Formula; Space group; System; Theory; Remark; Result
CPt₃; P6₃22, #182; -; PBEsol; -; volume 13.2 Å³/atom
Au₄Li₂Y; I4/mmm, #139; -; PET-OMAD-S (machine-learned potential); -; volume 17.7 Å³/atom
Br₄Cs₂F₂Pb; I4/mmm, #139; fixed Cs₂PbF₂Cl₄ cell; PBEsol+D3; -; calculated band gap 0.00 eV
Ni₃Ti₄; P6/mmm, #191; -; PBEsol; -; bulk modulus 169 GPa
C₁₁H₁₅CuCl₂N₂O₂; P1, #1; -; r²SCAN+D3(BJ); doubtful: two programs disagree under rVV10; shortest distance from H to its first shell of neighbours 0.973 Å
HfTiZr2S8; C2; -; r²SCAN; doubtful: it includes the strain energy of another functional's geometry; energy of formation -1.72 eV/atom
BaSr2Ca3; P4/mmm; -2% biaxial strain in the (100) plane; r²SCAN+D3(BJ); -; volume 49.8 Å³/atom
ordered In₀.₂₅Ga₀.₇₅P₀.₅As₀.₅; Cm, #8; -; LDA; -; calculated band gap 0.72 eV